DFT-PBEsol run on Mn2SSe in C2/m, no. 12 (remark: doubtful: the gap is so narrow that the bands may be inverted) finished: me* = 0.79 m_e
DFT-PBEsol run on titanium orthosilicate in Cmmm, no. 65 finished: enthalpy of formation = -2.92 eV/atom
DFT-PBE run on K3GaO3 in C2/m, no. 12 (remark: doubtful: it includes the strain energy of another functional's geometry) finished: enthalpy of formation = -1.55 eV/atom
DFT-PBEsol run on In4N3As in Pmm2, no. 25 finished: electronic density of states near the Fermi level (within about 0.2 eV) = 0.109 states/eV per atom